Relaxed structures from a DFT study of the gas-phase ligand exchange HfF4 + BBr3 → HfBrF3 + BBr2F

They can include metastable forms and fragments. Learned potentials proposed many of the starting structures.

A free molecule (1 Br, 3 F and 1 Hf atoms, singlet), relaxed in ωB97X-D3(BJ):
5
pbc="F F F"
Hf -0.06 0.076 -0.027
Br 1.434 -1.793 0.642
F -1.322 -0.517 -1.311
F -1.001 0.743 1.478
F 0.949 1.491 -0.782
